amorphous In-Ga-Zn oxide (In:Ga:Zn = 3:1:1), Zn atom (bonded to 3 O; to 4 O without the defect; 2.48 Å from the defect) at an O vacancy holding two H (charge +2; as one H on metal and a hydroxyl; the missing O was bonded to 3 In and 1 Zn; nearest metals In at 2.1 Å, In at 2.2 Å, Zn at 2.7 Å, In at 2.7 Å and Zn at 2.9 Å); HSE06 on r²SCAN geometries (remark: such values missed their lab check; a learned potential made the glass); C_Q (e²qQ/h) of ⁶⁷Zn 46.3 MHz
the reactant complex of the gas-phase ligand exchange RuCl2(CO)3 + SiH3N(CH3)2 → Ru(N(CH3)2)Cl(CO)3 + SiH3Cl, singlet; ωB97X-D3(BJ); Si–Cl distance (bond formed in the reaction) 2.98 angstrom; Mayer bond index of the Si-Cl bond that the reaction creates 0.14
rutile GeO2 in P4_2/mnm, Hf_Ge–Vac_Ge center, in the lowest form on its migration path; DFT-PBEsol (remark: a rival form or path lies close; not checked against measurements); minimum principal component of the elastic dipole tensor, charge state -4, Fermi level at the valence band maximum (positive for expansion) 18.7 eV; middle principal elastic dipole moment at charge -4, Fermi level at VBM (sign convention: positive expands the crystal) 28.4 eV; P1 in the -4 charge state for EF = Ev (elastic dipole principal values ordered P1 ≥ P2 ≥ P3, positive for dilatation of the crystal) 32.2 eV
initially bare 4H-SiC(11-20), after adsorbing 7.5 HBr per nm², 1.07 nm² cell; HSE06//r²SCAN+rVV10 (remark: r2SCAN+rVV10 missed its lab check on level shifts); vacuum-level shift ΔE_vac from the unmodified surface, with the slab-interior potential as reference 0.43 eV
amorphous InGaZnO4 with 6.9 OH per nm², intact adsorbed Mo(CO)6, coverage 0.86 per nm²; r²SCAN on r²SCAN+rVV10 geometries (remark: one small patch, and a learned potential made the glass; the surface is metastable, as it has a lower form); change in vacuum level on adsorption (after minus before) 0.19 eV
hydroxylated monoclinic ZrO2(001) (bridging OH density 7.5 nm⁻²), band of the bend of OH bonded to two Zr (the 2nd highest in wavenumber of 4 such; 4 modes per cell), 1.1 nm² cell; r²SCAN+rVV10 (remark: such values missed their lab check in r2SCAN+rVV10); min. harmonic freq. in the band 693 cm^-1; maximum harmonic wavenumber among the band's modes 699 cm^-1
Al2O3 on As-terminated In0.5Ga0.5As(001), added O atom (bonded to 1 H at 0.96 Å and 2 Al at 1.84 to 2.05 Å; 0.7 Å into the amorphous Al2O3 from the interface) at an As dangling bond (backed by one Al, one Ga and one In) with added OH (charge -1; spin moment 1 μB; 0.1 Å into the In0.5Ga0.5As from the interface) in a stack; DFT-HSE06 (remark: one small model of the interface; the alloy is an ordered stand-in; the passivant doesn't stay bonded at the defect; the defect has rebonded away from its first site); ground-state intrinsic atomic orbital charge q_IAO of O -0.78 e
amorphous In2O3, In atom (bonded to 6 O; 3.88 Å from the defect) at an O vacancy holding one H (charge +1; as H on metal; the missing O was bonded to 4 In; nearest metals In at 2.0 Å, In at 2.1 Å, In at 2.2 Å, In at 2.9 Å and In at 3.5 Å); HSE06 on r²SCAN geometries (remark: such values missed their lab check, which had only other elements; a learned potential made the glass); ¹¹⁵In quadrupole coupling C_Q (eQV_zz/h) -198 MHz